Computed values

At the DFT (r2SCAN) level, rhombohedral CdGa4As4Se (space group R3m, #160) (+3% uniaxial deformation along [11-20]) shows a ΔE vs. the undeformed cell of 6.222 meV atom⁻¹ and a stress along the uniaxial loading direction (positive for tension) of 2.840 GPa.

At the DFT-PBEsol level, V6InSn (space group Pm-3) shows a volume per atom of 15 Å³ per atom.

According to DFT (r2SCAN), tetragonal CaIn2S4 (space group I422, #97) has a m_e* of 0.30 mₑ.

According to hybrid DFT (HSE06), rhombohedral Ca2ScBiO6 (space group R-3, #148) has a calculated E_gap of 4.0 eV.

According to PBEsol+SOC, tetragonal WCo8 (space group I4/mmm, #139) has an average DOS within approximately ±0.2 eV of the Fermi level of 1.257 states/eV per atom, a largest on-site spin moment of 1.328 μB and a maximum magnitude of the site-projected orbital moment of 0.066 μB.

According to PET-OMat-S (machine-learned potential), orthorhombic Hf4FeCu3 (space group Pmmm, #47) ((001) biaxial strain, ε = +2.4%) has a volume per atom of 17 Å³ per atom.

According to optB88-vdW, rhombohedral LuInO3 (space group R3c, #161) (lattice fixed to that of LuBiO3) (remark: doubtful) has a hole eff. mass (directional harmonic avg.) of 0.672 mₑ.

At the SOGGA level, tetragonal ordered Hg0.8Zn0.2Se0.2Te0.8 (space group I-4m2, #119) ((001) biaxial strain, ε = -1%) shows a volume per atom of 31 Å³ per atom.

At the HSE06+BSE level, triclinic KAuSe2O8 (space group P-1, #2) shows a binding energy E_b of the lowest-energy direct exciton of 2.670 eV, an energy of the first bright exciton of 2.679 eV and a photon energy at which the absorption coefficient reaches 10 μm⁻¹ of 2.574 eV.

According to optB88-vdW, orthorhombic Hf6Co4Cu5Au (space group Amm2, #38) (-2.4% uniaxial deformation along [001]) has a calculated E_gap of 0.0 eV.

At the DFT-PBEsol level, CoNiCu (space group P3m1) (at 12 GPa) shows an atomic orbital magnetic moment (most magnetic element) of 0.059 μB.

At the TM level, Cu2Ni3Sn2 (space group C2/m) (at 9 GPa) shows an average DOS within approximately ±0.2 eV of the Fermi level of 0.565 states/eV per atom.